Simulation summary

## NbSi<sub>2</sub> (space group P6<sub>2</sub>22), one excess Sn atom, kick-out configuration on an Si site
r²SCAN results
atomic magnetic moment of tin: 0 μB
defect relaxation volume: 26.5 Å3
d<sub>min</sub>(Sn-Si): 2.68 Å
d<sub>min</sub>(Sn-Nb): 2.71 Å